Relaxed structures from a DFT study of interstitial C in Ga7AlAs8 (F-43m)

They can include metastable forms and reference structures, such as a clean host or a free molecule. Learned potentials proposed many of the starting structures, and made any amorphous part.

A periodic cell (Al4As32CGa28, charge -1, atomic moments summing to 0.5 μB), relaxed in r2SCAN with forces of up to 0.17 eV/Å left:
65
Lattice="0 11.3396 0 -11.3396 0 0 0 0 11.3396" pbc="T T T"
Ga -8.565 2.819 0.017
Ga -2.81 2.817 -0.001
Ga -2.827 8.561 0.019
As -7.099 1.38 1.354
As -1.389 1.395 1.411
As -4.234 4.245 1.397
As -9.929 4.257 1.417
As -7.09 7.095 1.406
As -1.38 7.107 1.361
As -9.908 9.918 1.386
As -4.255 9.924 1.413
Ga -11.307 2.828 2.816
Ga -5.672 2.789 2.769
Ga -8.527 5.67 2.806
Ga -2.779 5.679 2.786
Ga -11.325 8.504 2.815
Ga -5.668 8.514 2.825
Ga -8.495 11.332 2.82
Ga -2.821 11.297 2.8
As -4.24 1.358 4.149
As -7.121 4.218 4.135
As -9.912 1.405 4.245
As -1.359 4.254 4.186
As -9.92 7.097 4.24
As -4.214 7.104 4.178
As -7.094 9.918 4.247
As -1.403 9.91 4.243
Al -5.525 5.484 5.447
Ga -2.893 2.876 5.504
Ga -8.47 2.834 5.633
Ga -11.328 5.661 5.644
Ga -5.636 11.336 5.627
Al -0.028 0.029 5.657
Ga -8.495 8.485 5.694
Ga -2.832 8.486 5.651
C -4.25 4.139 5.996
As -6.996 6.992 6.945
As -1.471 1.494 7.011
As -7.017 1.448 7.07
As -9.89 4.25 7.052
As -1.404 7.074 7.085
As -4.233 9.915 7.067
As -9.925 9.956 7.051
As -4.622 4.743 7.765
Ga -11.312 2.819 8.443
Ga -5.641 8.423 8.432
Ga -8.458 0.002 8.451
Ga -2.798 0.012 8.456
Ga -8.428 5.662 8.452
Ga -11.307 8.509 8.472
Ga -5.693 2.788 8.669
Ga -2.679 5.724 8.7
As -7.056 9.882 9.846
As -9.907 1.397 9.874
As -4.212 1.351 9.95
As -9.881 7.074 9.867
As -1.401 9.923 9.887
As -7.156 4.223 10.005
As -1.308 4.201 9.97
As -4.217 7.146 9.986
Al -11.279 5.675 11.324
Ga -5.665 5.67 11.335
Ga -8.486 8.504 11.292
Ga -11.325 11.336 11.301
Al -5.671 11.286 11.307

A periodic cell (Al4As32CGa28, charge +2), relaxed in r2SCAN with forces of up to 0.23 eV/Å left:
65
Lattice="0 11.3396 0 -11.3396 0 0 0 0 11.3396" pbc="T T T"
Ga -5.586 5.756 0.012
Ga -2.85 8.53 0.003
Ga -0.072 11.157 0.106
As -7.277 1.141 1.261
As -1.416 1.391 1.403
As -4.285 4.208 1.381
As -7.08 7.084 1.428
As -1.518 7.094 1.437
As -4.264 9.923 1.43
As -9.982 9.754 1.453
As -10.072 4.498 1.559
Ga -5.801 2.798 2.699
Ga -2.851 0.002 2.841
Ga -0.001 2.789 2.823
Ga -2.888 5.619 2.838
Ga -5.663 8.489 2.838
Ga -8.502 5.778 2.932
Ga -0.091 8.43 2.9
Ga -8.641 11.158 2.891
As -9.936 1.382 4.243
As -4.315 1.428 4.197
As -7.125 4.215 4.212
As -1.421 4.226 4.232
As -9.966 7.101 4.336
As -4.268 7.059 4.254
As -7.084 9.906 4.252
As -1.453 9.927 4.271
Ga -8.511 2.801 5.65
Al -5.677 5.615 5.626
Al -0.037 0.003 5.681
Ga -2.842 2.829 5.661
Ga -0.027 5.615 5.695
Ga -8.526 8.533 5.668
Ga -2.848 8.482 5.664
Ga -5.666 11.334 5.652
As -7.078 7.094 6.995
As -7.1 1.395 7.085
As -1.384 1.435 7.138
As -9.91 4.209 7.092
As -4.261 4.237 7.08
As -1.427 7.066 7.083
As -9.957 9.921 7.083
As -4.249 9.922 7.069
Ga -8.542 5.76 8.391
Ga -5.621 8.43 8.433
Ga -8.391 11.173 8.433
Ga -2.837 0.001 8.488
Ga -5.655 2.782 8.48
Ga -2.805 5.618 8.491
Ga -0.012 8.484 8.492
Ga -11.225 2.803 8.617
As -6.941 4.484 9.749
As -4.278 1.384 9.93
As -1.401 4.214 9.945
As -9.956 7.067 9.905
As -4.187 7.094 9.892
As -7.069 9.77 9.885
As -1.438 9.903 9.896
As -9.787 1.138 10.076
Al -5.638 11.179 11.228
C -8.537 1.795 11.338
Ga -2.841 2.799 11.324
Ga -8.51 3.714 11.32
Al -0.11 5.756 11.33
Ga -8.522 8.432 11.33

A periodic cell (Al4As32CGa28, charge +1, atomic moments summing to 0.5 μB), relaxed in r2SCAN with forces of up to 0.21 eV/Å left:
65
Lattice="0 11.3396 0 -11.3396 0 0 0 0 11.3396" pbc="T T T"
Ga -11.331 0.002 0.018
Ga -2.829 2.837 0.017
Ga -8.421 2.865 0.012
Al -5.736 11.308 0.016
As -7.076 1.426 1.424
As -1.406 1.422 1.409
As -9.879 4.297 1.357
As -4.254 4.265 1.407
As -7.082 7.094 1.391
As -1.401 7.084 1.41
As -9.907 9.911 1.404
As -4.273 9.89 1.366
Ga -5.673 2.842 2.811
Ga -11.282 2.873 2.761
Ga -8.488 5.687 2.824
Ga -2.843 5.693 2.811
Ga -11.326 8.491 2.812
Ga -5.669 8.498 2.825
Ga -8.487 11.338 2.803
Ga -2.849 11.302 2.762
As -4.29 1.37 4.162
As -9.861 1.464 4.167
As -7.066 4.267 4.231
As -1.364 4.293 4.17
As -9.912 7.094 4.244
As -4.25 7.089 4.245
As -7.09 9.923 4.233
As -1.433 9.895 4.172
Al -0.08 0.122 5.439
Ga -2.777 2.757 5.43
Ga -5.681 0.005 5.642
Ga -8.465 2.832 5.631
Ga -2.809 8.502 5.635
Al -5.633 5.644 5.659
Ga 0.001 5.683 5.652
Ga -8.537 8.555 5.662
C -1.401 1.429 6.069
As -4.162 4.163 7.004
As -9.893 4.258 7.042
As -7.082 7.096 7.046
As -4.264 9.909 7.048
As -10.016 10.041 7.006
As -7.078 1.417 7.068
As -1.409 7.094 7.068
As -1.407 1.413 7.872
Ga -2.822 5.643 8.442
Ga -11.33 8.546 8.443
Ga -5.65 2.846 8.454
Ga -8.493 5.699 8.469
Ga -5.675 8.485 8.478
Ga -8.511 11.338 8.456
Ga -11.085 3.005 8.738
Ga -3.078 11.179 8.721
As -7.063 4.27 9.872
As -9.928 7.115 9.87
As -4.242 7.059 9.874
As -7.097 9.915 9.876
As -9.817 1.394 10.008
As -4.35 1.447 10.009
As -1.425 4.296 9.958
As -1.402 9.885 9.96
Al -11.318 5.72 11.325
Ga -5.665 5.675 11.314
Ga -2.849 8.446 11.336
Ga -8.502 8.503 11.303

A periodic cell (Al4As32CGa28, charge +1, atomic moments summing to 0.5 μB), relaxed in r2SCAN with forces of up to 0.26 eV/Å left:
65
Lattice="0 11.3396 0 -11.3396 0 0 0 0 11.3396" pbc="T T T"
Ga -8.557 2.792 0.006
Ga -2.83 2.831 0.006
Ga -5.648 5.671 0.002
Ga -2.769 8.598 0.05
As -7.096 1.366 1.347
As -1.401 1.4 1.392
As -9.928 4.248 1.412
As -4.243 4.246 1.399
As -7.087 7.092 1.384
As -1.353 7.11 1.373
As -9.905 9.915 1.376
As -4.242 9.94 1.423
Ga -5.683 2.78 2.747
Ga -11.329 2.812 2.813
Ga -8.512 5.672 2.784
Ga -2.787 5.697 2.757
Ga -11.301 8.512 2.824
Ga -5.665 8.498 2.805
Ga -8.502 11.323 2.808
Ga -2.808 11.327 2.818
As -7.133 4.188 4.121
As -9.926 1.389 4.227
As -4.259 1.386 4.168
As -1.395 4.276 4.181
As -9.902 7.079 4.234
As -4.216 7.076 4.181
As -7.08 9.905 4.223
As -1.404 9.907 4.233
Al -5.583 5.478 5.431
Ga -2.915 2.891 5.518
Al -0.026 0.013 5.647
Ga -8.514 2.831 5.608
Ga -11.319 5.649 5.628
Ga -2.838 8.495 5.633
Ga -5.638 11.314 5.609
Ga -8.446 8.454 5.656
C -4.295 4.16 6.203
As -7.092 1.388 7.011
As -1.478 1.492 7.008
As -9.901 4.246 7.045
As -6.953 6.96 6.988
As -1.37 7.105 7.045
As -9.896 9.921 7.026
As -4.232 9.917 7.049
As -4.529 4.727 7.904
Ga -2.797 0.003 8.44
Ga -11.326 2.824 8.433
Ga -8.461 5.666 8.437
Ga -5.624 8.458 8.438
Ga -11.279 8.521 8.472
Ga -8.499 11.316 8.464
Ga -5.849 2.632 8.668
Ga -2.52 5.933 8.818
As -7.061 9.882 9.841
As -9.925 1.402 9.866
As -4.211 1.371 9.924
As -9.88 7.072 9.868
As -1.385 9.935 9.873
As -7.145 4.249 9.971
As -1.327 4.202 9.968
As -4.213 7.196 10.024
Al -11.27 5.678 11.326
Ga -8.487 8.507 11.287
Ga -11.321 11.338 11.305
Al -5.674 11.28 11.299

A periodic cell (Al4As32CGa28, charge +2), relaxed in r2SCAN with forces of up to 0.30 eV/Å left:
65
Lattice="0 11.3396 0 -11.3396 0 0 0 0 11.3396" pbc="T T T"
Al -11.333 5.705 0.028
As -4.28 4.229 1.322
As -7.105 1.405 1.396
As -1.391 1.421 1.401
As -9.92 4.268 1.41
As -7.087 7.104 1.407
As -1.442 7.115 1.429
As -4.25 9.93 1.421
As -9.984 9.899 1.472
Ga -2.811 5.555 2.71
Ga -2.943 0.158 2.76
Ga -11.316 2.837 2.817
Ga -5.742 2.906 2.765
Ga -8.537 5.716 2.814
Ga -5.67 8.523 2.827
Ga -8.514 11.337 2.818
Ga -0.131 8.511 2.959
As -4.398 6.807 4.088
As -9.922 1.409 4.234
As -4.286 1.554 4.203
As -7.176 4.235 4.227
As -1.396 4.243 4.219
As -9.946 7.109 4.279
As -7.078 9.93 4.253
As -1.596 10.146 4.417
Ga -5.731 0.163 5.545
Ga -11.237 5.553 5.646
Ga -2.848 7.603 5.649
Ga -8.507 2.797 5.666
Ga -2.836 2.902 5.66
Al -5.772 5.568 5.685
Ga -8.505 8.525 5.668
C -2.866 9.518 5.686
Al -11.299 0.142 5.766
As -4.093 10.214 6.933
As -7.095 1.415 7.097
As -1.382 1.56 7.108
As -9.836 4.23 7.106
As -4.275 4.244 7.097
As -7.06 7.119 7.053
As -9.936 9.934 7.071
As -1.279 6.826 7.21
Ga -5.551 8.551 8.371
Ga -5.683 2.838 8.514
Ga -8.468 5.719 8.508
Ga -11.336 8.526 8.495
Ga -8.504 11.33 8.508
Ga -2.721 0.18 8.564
Ga -11.283 2.905 8.56
Ga -2.866 5.571 8.593
As -9.909 1.411 9.931
As -4.28 1.412 9.934
As -7.09 4.267 9.917
As -9.934 7.095 9.915
As -4.232 7.122 9.886
As -7.046 9.906 9.864
As -1.427 9.934 9.902
As -1.402 4.239 9.996
Ga -8.504 2.85 11.335
Ga -2.845 2.8 11.329
Ga -5.679 5.714 11.292
Ga -8.516 8.505 11.331
Ga -2.837 8.526 11.331
Ga -11.326 11.33 11.338
Al -5.693 11.322 11.332

A periodic cell (Al4As32CGa28, charge +1, atomic moments summing to 0.5 μB), relaxed in r2SCAN with forces of up to 0.17 eV/Å left:
65
Lattice="0 11.3396 0 -11.3396 0 0 0 0 11.3396" pbc="T T T"
Ga -8.567 2.767 0.018
Ga -2.774 8.559 0.034
As -7.119 1.329 1.367
As -1.419 1.41 1.414
As -10.007 4.213 1.365
As -4.243 4.235 1.377
As -7.103 7.093 1.376
As -1.335 7.114 1.378
As -9.922 9.917 1.414
As -4.221 9.999 1.377
Ga -5.667 2.737 2.697
Ga -8.599 5.664 2.694
Ga -2.752 5.663 2.705
Ga -5.671 8.584 2.702
Ga -2.829 0.03 2.86
Ga -0.03 2.822 2.857
Ga -11.302 8.507 2.86
Ga -8.513 11.308 2.858
As -7.226 4.11 3.976
As -4.122 7.215 3.998
As -7.055 9.888 4.248
As -9.93 1.406 4.255
As -4.286 1.447 4.256
As -1.449 4.277 4.251
As -9.887 7.047 4.252
As -1.418 9.915 4.252
Al -5.685 5.667 4.828
Ga -8.502 2.835 5.666
Ga -2.972 2.974 5.682
Ga -0.002 5.666 5.663
Ga -8.35 8.354 5.673
Ga -2.836 8.498 5.671
Ga -5.671 11.336 5.665
Al -0.002 11.324 5.663
C -5.705 5.617 6.701
As -1.479 1.462 7.037
As -9.86 9.848 7.034
As -7.084 1.424 7.079
As -9.916 4.25 7.077
As -1.428 7.075 7.078
As -4.26 9.907 7.077
As -4.398 4.388 7.357
As -6.937 6.926 7.355
Ga -2.828 0.001 8.471
Ga -0.012 2.813 8.461
Ga -11.327 8.504 8.47
Ga -8.514 11.319 8.458
Ga -5.744 2.771 8.614
Ga -8.565 5.588 8.61
Ga -2.786 5.741 8.612
Ga -5.593 8.547 8.61
As -9.944 1.384 9.876
As -4.24 1.389 9.915
As -1.402 4.226 9.905
As -9.942 7.091 9.917
As -7.104 9.932 9.906
As -1.396 9.933 9.885
As -7.134 4.201 10.01
As -4.207 7.126 10.021
Ga -2.826 2.818 11.316
Ga -5.673 5.664 11.336
Al -0.011 5.658 11.293
Ga -8.517 8.511 11.314
Al -5.674 11.325 11.293
Ga 0 11.333 11.333

A periodic cell (Al4As32CGa28, charge +1, atomic moments summing to 0.6 μB), relaxed in r2SCAN with forces of up to 0.41 eV/Å left:
65
Lattice="0 11.3396 0 -11.3396 0 0 0 0 11.3396" pbc="T T T"
Ga -8.571 2.75 0.017
Ga -5.699 5.66 0.009
Ga -8.525 8.49 0.007
Ga -2.77 8.526 0.052
As -7.11 1.387 1.425
As -1.447 1.412 1.391
As -9.995 4.206 1.365
As -4.268 4.235 1.397
As -7.115 7.076 1.405
As -1.413 7.076 1.433
As -9.955 9.917 1.397
As -4.251 9.948 1.381
Ga -2.844 0.002 2.828
Ga -5.678 2.803 2.8
Ga -0.044 2.812 2.831
Ga -8.568 5.618 2.753
Ga -2.853 5.658 2.81
Ga -5.664 8.523 2.771
Ga -0.019 8.505 2.826
Ga -8.551 11.331 2.825
As -7.156 4.191 4.143
As -9.963 1.397 4.243
As -4.271 1.408 4.24
As -1.462 4.238 4.235
As -9.972 7.035 4.175
As -4.262 7.108 4.186
As -7.092 9.915 4.194
As -1.432 9.916 4.24
Al -5.844 5.747 5.444
Ga -8.467 8.378 5.527
Ga -8.521 2.812 5.625
Ga -0.05 5.67 5.625
Ga -2.848 8.487 5.636
Ga -5.714 11.336 5.631
Ga -2.9 2.859 5.667
Al -11.337 11.292 5.663
C -7.156 7.035 6.209
As -1.442 1.407 7.045
As -9.983 4.215 7.032
As -4.39 4.35 6.996
As -9.863 9.827 7.014
As -4.253 9.94 7.046
As -7.112 1.412 7.054
As -1.448 7.078 7.06
As -6.721 6.76 7.951
Ga -5.685 2.842 8.445
Ga -2.897 5.672 8.446
Ga -0.016 8.508 8.445
Ga -8.539 11.325 8.438
Ga -2.836 0.016 8.488
Ga -0.057 2.809 8.482
Ga -8.768 5.452 8.712
Ga -5.429 8.764 8.793
As -9.961 1.383 9.875
As -4.283 1.421 9.881
As -1.478 4.247 9.864
As -1.422 9.914 9.888
As -7.113 4.153 9.977
As -10.012 7.103 9.956
As -4.173 7.082 10.019
As -7.148 9.98 9.961
Al -5.683 0.037 11.338
Ga -2.861 2.826 11.304
Al -0.083 5.63 11.325
Ga -0.029 11.334 11.317

A periodic cell (Al4As32CGa28, charge +2), relaxed in r2SCAN with forces of up to 0.23 eV/Å left:
65
Lattice="0 11.3396 0 -11.3396 0 0 0 0 11.3396" pbc="T T T"
Ga -11.333 0.02 0.008
Ga -2.816 2.836 0.008
Ga -8.42 2.876 0.007
Al -11.307 5.735 0.002
Ga -2.866 8.44 0.003
Al -5.735 11.301 0.001
As -7.08 1.424 1.423
As -1.407 1.425 1.399
As -9.882 4.29 1.361
As -4.252 4.256 1.387
As -7.082 7.092 1.376
As -1.404 7.088 1.42
As -9.915 9.92 1.381
As -4.273 9.9 1.364
Ga -5.659 2.845 2.814
Ga -11.284 2.867 2.76
Ga -8.484 5.687 2.809
Ga -2.849 5.67 2.809
Ga -11.326 8.514 2.809
Ga -5.672 8.493 2.805
Ga -8.51 11.331 2.809
Ga -2.851 11.311 2.756
As -9.916 1.448 4.202
As -4.253 1.382 4.18
As -7.068 4.264 4.216
As -1.361 4.267 4.183
As -9.904 7.11 4.216
As -4.256 7.077 4.222
As -7.085 9.926 4.21
As -1.448 9.909 4.176
Al -0.124 0.087 5.523
Ga -2.745 2.746 5.508
Ga -5.685 0.016 5.611
Ga -8.467 2.827 5.608
Al -5.63 5.635 5.641
Ga -11.338 5.712 5.614
Ga -2.814 8.479 5.605
Ga -8.532 8.563 5.638
C -1.44 1.375 6.332
As -7.075 1.423 7.043
As -4.162 4.174 7.009
As -9.851 4.32 6.995
As -7.079 7.098 7.009
As -1.405 7.097 7.046
As -4.316 9.852 7.001
As -10.006 10.02 7.007
As -1.403 1.434 8.099
Ga -8.505 0.004 8.425
Ga -5.655 2.852 8.431
Ga -2.831 5.672 8.425
Ga -11.303 8.509 8.429
Ga -8.453 5.723 8.465
Ga -5.711 8.463 8.476
Ga -3.169 10.999 8.744
Ga -10.967 3.201 8.783
As -7.056 4.267 9.864
As -9.911 7.102 9.874
As -4.251 7.063 9.867
As -7.109 9.924 9.859
As -1.375 9.862 9.944
As -9.836 1.406 9.961
As -4.314 1.444 9.954
As -1.435 4.331 9.953
Ga -5.664 5.674 11.309
Ga -8.498 8.508 11.298

A periodic cell (Al4As32CGa28, charge -1, atomic moments summing to 0.5 μB), relaxed in r2SCAN with forces of up to 0.20 eV/Å left:
65
Lattice="0 11.3396 0 -11.3396 0 0 0 0 11.3396" pbc="T T T"
Ga -2.861 8.463 0.003
Ga -11.333 11.32 0.002
Ga -8.518 2.865 0.057
Ga -5.707 5.602 0.073
Al -0.019 5.651 0.072
Ga -8.506 8.478 0.065
As -4.092 4.129 1.238
As -7.13 1.285 1.337
As -1.411 1.382 1.41
As -9.948 9.911 1.446
As -4.277 9.87 1.43
As -9.894 4.287 1.536
As -7.171 6.987 1.535
As -1.483 7.051 1.462
Ga -5.414 2.452 2.546
Ga -0.012 2.814 2.839
Ga -0.066 8.508 2.837
Ga -2.808 11.263 2.826
Ga -2.931 5.606 2.863
Ga -5.694 8.442 2.864
Ga -8.543 11.335 2.878
Ga -8.597 5.657 3.22
As -6.123 4.514 3.338
As -4.198 1.292 4.261
As -9.879 1.494 4.287
As -1.444 4.24 4.268
As -4.364 7.004 4.348
As -7.125 9.9 4.271
As -1.413 9.919 4.275
As -10.062 7.182 4.359
C -7.52 4.68 4.659
Ga -8.429 3.139 5.548
Al -0.011 0.062 5.668
Ga -2.912 2.864 5.664
Al -6.071 5.636 5.685
Ga -0.085 5.684 5.74
Ga -2.906 8.503 5.661
Ga -8.58 8.568 5.741
Ga -5.729 11.337 5.683
As -7.133 1.51 7.014
As -4.397 4.291 7.029
As -1.466 1.445 7.082
As -9.955 4.28 7.106
As -1.497 7.115 7.128
As -4.296 9.924 7.099
As -9.988 9.988 7.139
As -7.185 7.16 7.182
Ga -8.512 0.067 8.497
Ga -11.336 2.839 8.472
Ga -5.684 2.817 8.5
Ga -2.927 5.662 8.494
Ga -5.696 8.508 8.542
Ga -0.034 8.503 8.538
Ga -2.856 11.328 8.492
Ga -8.578 5.69 8.567
As -4.267 1.384 9.913
As -9.939 1.451 9.947
As -7.115 4.239 9.933
As -1.376 4.28 9.857
As -7.125 9.913 9.912
As -1.453 9.918 9.943
As -9.978 7.098 9.996
As -4.323 7.054 9.965
Ga -2.706 2.77 11.196
Al -5.674 11.262 11.306

A periodic cell (Al8As64CGa56, charge +2), relaxed in r2SCAN:
129
Lattice="-11.3396 0 11.3396 0 11.3396 11.3396 -11.3396 11.3396 0" pbc="T T T"
Ga -5.671 5.665 0.004
Ga -11.333 11.343 0.875
As -4.247 4.244 1.416
As -7.093 7.093 1.412
As -1.555 1.558 1.69
As -9.78 9.783 1.692
Ga -11.367 8.418 2.971
Ga -14.261 11.31 2.97
Ga -8.416 11.364 2.98
Ga -11.314 14.262 2.979
As -7.081 4.258 4.238
As -4.264 7.074 4.243
As -4.299 1.443 4.317
As -1.45 4.297 4.322
As -9.897 7.035 4.317
As -12.768 9.91 4.311
As -7.038 9.889 4.323
As -9.914 12.764 4.316
Al -5.676 5.666 5.673
Ga -8.492 8.485 5.722
Al -11.341 11.336 5.708
Ga -14.194 14.187 5.725
As -7.089 1.433 7.066
As -9.902 4.245 7.068
As -4.28 4.272 7.125
As -12.758 7.074 7.098
As -7.069 7.062 7.124
As -1.442 7.081 7.065
As -15.605 9.92 7.099
As -9.918 9.917 7.102
As -4.255 9.896 7.066
As -12.761 12.758 7.101
As -7.078 12.758 7.1
As -9.919 15.601 7.1
Ga -8.511 5.656 8.528
Ga -11.34 8.5 8.509
Ga -5.662 8.502 8.528
Ga -14.18 11.338 8.509
Ga -8.502 11.338 8.511
Ga -17.024 14.169 8.527
Ga -11.342 14.177 8.51
Ga -14.177 17.016 8.528
As -10.088 1.246 9.659
As -1.261 10.074 9.66
As -12.753 4.234 9.905
As -7.153 4.188 9.947
As -15.601 7.08 9.925
As -9.931 7.077 9.927
As -18.447 9.927 9.907
As -12.759 9.92 9.918
As -7.082 9.924 9.925
As -4.236 12.747 9.905
As -15.603 12.75 9.925
As -9.924 12.757 9.917
As -12.756 15.596 9.926
As -7.084 15.595 9.922
As -9.932 18.444 9.904
As -4.196 7.142 9.95
Ga -8.636 2.71 11.339
Al -11.346 5.659 11.327
Ga -5.676 5.665 11.332
Ga -14.176 8.502 11.327
Ga -8.509 8.504 11.328
Ga -2.716 8.627 11.337
Al -17.019 11.333 11.327
Ga -11.341 11.338 11.329
Al -5.662 11.339 11.324
Ga -14.175 14.169 11.329
Ga -8.504 14.172 11.328
Al -11.339 17.017 11.324
As -9.96 4.219 12.75
As -12.765 7.071 12.735
As -7.089 7.084 12.738
As -15.608 9.913 12.734
As -9.924 9.92 12.741
As -4.222 9.953 12.747
As -18.465 12.718 12.744
As -12.758 12.756 12.743
As -7.073 12.758 12.732
As -15.596 15.59 12.738
As -9.918 15.606 12.731
As -12.726 18.459 12.744
Ga -11.341 8.489 14.139
Ga -5.642 8.492 14.134
Ga -14.191 11.337 14.138
Ga -8.494 11.337 14.138
Ga -17.047 14.185 14.134
Ga -11.339 14.187 14.137
Ga -19.835 16.977 14.137
Ga -14.19 17.04 14.133
Ga -14.174 5.673 14.169
Ga -17.004 8.504 14.169
Ga -5.677 14.169 14.166
Ga -8.507 17.002 14.165
As -9.926 7.053 15.543
As -12.77 9.909 15.539
As -7.059 9.922 15.541
As -15.629 12.754 15.539
As -9.917 12.761 15.541
As -12.758 15.621 15.539
As -18.428 15.593 15.584
As -15.592 18.43 15.582
Ga -8.453 8.448 16.899
Al -11.344 11.335 16.907
Ga -14.232 14.227 16.899
Ga -14.174 8.503 16.965
Ga -16.993 11.36 17.023
Ga -19.823 14.194 17.036
Ga -8.508 14.167 16.964
Ga -22.658 17.024 17.022
Al -17.01 17.012 16.99
Ga -11.362 16.986 17.021
Ga -14.195 19.824 17.037
Ga -17.029 22.656 17.018
As -9.895 9.888 18.266
As -12.791 12.783 18.266
As -15.595 15.595 18.403
As -18.425 18.425 18.404
Ga -11.23 8.443 19.669
Ga -8.45 11.22 19.672
Ga -14.236 11.447 19.672
Ga -11.456 14.227 19.675
Ga -17.003 14.189 19.834
Ga -19.83 17.014 19.834
Ga -14.192 17.005 19.834
Ga -17.015 19.829 19.835
C -11.349 11.332 21.65
Ga -14.175 14.171 22.656
Ga -19.847 19.842 22.657

A periodic cell (Al8As64CGa56, atomic moments summing to 1.1 μB), relaxed in r2SCAN:
129
Lattice="-11.3396 0 11.3396 0 11.3396 11.3396 -11.3396 11.3396 0" pbc="T T T"
As -1.421 1.418 1.405
As -4.257 4.255 1.407
As -7.087 7.085 1.418
As -9.92 9.919 1.403
Ga -8.495 5.683 2.858
Ga -5.685 8.493 2.858
As -4.3 1.393 4.167
As -1.391 4.296 4.17
As -12.786 9.875 4.168
As -9.879 12.789 4.172
As -7.075 4.255 4.256
As -9.927 7.101 4.254
As -4.254 7.076 4.256
As -7.102 9.927 4.254
Al -11.468 11.466 5.438
Ga -2.756 2.754 5.455
Ga -5.665 0.014 5.657
Ga -8.501 2.838 5.662
Al -5.631 5.633 5.683
Ga -11.34 5.676 5.664
Ga -0.014 5.669 5.657
Ga -2.838 8.501 5.664
Ga -8.557 8.556 5.688
Ga -5.677 11.34 5.665
C -12.788 12.762 6.028
As -4.154 4.153 7.019
As -10.047 10.045 7.013
As -7.085 1.416 7.08
As -9.919 4.257 7.08
As -12.76 7.091 7.083
As -7.091 7.089 7.053
As -1.415 7.087 7.082
As -15.585 9.929 7.08
As -4.258 9.921 7.08
As -7.091 12.761 7.085
As -9.926 15.59 7.077
As -12.578 12.579 7.851
Ga -5.641 2.835 8.466
Ga -2.836 5.641 8.465
Ga -8.497 5.685 8.489
Ga -17.006 8.507 8.499
Ga -5.685 8.495 8.487
Ga -11.353 8.55 8.472
Ga -8.551 11.351 8.47
Ga -11.182 14.331 8.748
Ga -14.327 11.185 8.757
As -9.921 1.415 9.911
As -12.758 4.255 9.913
As -7.066 4.253 9.887
As -15.593 7.089 9.927
As -9.927 7.118 9.883
As -4.254 7.065 9.886
As -18.423 9.922 9.921
As -7.118 9.926 9.879
As -1.417 9.922 9.911
As -4.257 12.757 9.913
As -7.09 15.592 9.925
As -9.92 18.425 9.92
As -12.762 9.839 10.03
As -15.664 12.777 10.003
As -9.842 12.762 10.024
As -12.775 15.663 9.999
Ga -8.488 2.839 11.308
Al -11.335 5.692 11.3
Ga -5.668 5.667 11.325
Ga -8.508 8.509 11.322
Ga -2.841 8.487 11.307
Al -5.694 11.334 11.298
Ga -14.19 8.45 11.41
Al -17.042 11.324 11.381
Ga -11.336 11.338 11.371
Ga -14.174 14.177 11.37
Ga -8.455 14.19 11.405
Al -11.323 17.042 11.377
As -9.904 4.279 12.696
As -7.088 7.088 12.74
As -4.279 9.904 12.695
As -12.767 18.429 12.748
As -12.74 7.064 12.768
As -15.608 9.909 12.782
As -9.912 9.915 12.771
As -7.066 12.742 12.762
As -18.431 12.767 12.752
As -12.756 12.758 12.775
As -15.599 15.601 12.768
As -9.91 15.609 12.779
Ga -11.31 2.863 14.114
Ga -19.829 11.341 14.146
Ga -2.865 11.309 14.117
Ga -11.34 19.825 14.144
Ga -14.182 5.684 14.154
Ga -8.505 5.669 14.156
Ga -11.338 8.498 14.182
Ga -5.669 8.506 14.155
Ga -14.18 11.331 14.181
Ga -8.494 11.34 14.181
Ga -17.018 14.177 14.179
Ga -11.33 14.182 14.182
Ga -5.689 14.182 14.151
Ga -14.176 17.02 14.18
As -9.915 7.08 15.594
As -12.755 9.92 15.595
As -7.078 9.916 15.594
As -15.595 12.759 15.592
As -9.92 12.754 15.594
As -18.433 15.602 15.59
As -12.759 15.594 15.592
As -15.603 18.434 15.591
Al -11.338 11.34 17.006
Ga -19.842 14.164 16.996
Ga -14.176 14.175 17.011
Al -17.012 17.013 17.003
Ga -19.839 19.841 17.009
Ga -14.163 19.844 16.995
As -9.921 9.922 18.419
As -12.754 12.755 18.422
As -15.596 15.598 18.421
As -18.422 18.426 18.428
Ga -11.334 8.504 19.839
Ga -14.178 11.34 19.835
Ga -17.01 14.179 19.841
Ga -11.339 14.178 19.836
Ga -19.842 17.01 19.839
Ga -14.178 17.011 19.842
Ga -19.841 22.675 19.839
Ga -11.341 11.34 22.672
Ga -14.177 14.175 22.669
Ga -17.012 17.011 22.672
Ga -19.839 19.842 22.672
